Computed values

SrCuAl in C2/m, No. 12 by r2SCAN meta-GGA -> bulk modulus B0 36 GPa
Rb3PdH5 in P4/mbm, No. 127 by r2SCAN meta-GGA -> bulk modulus B0 16 GPa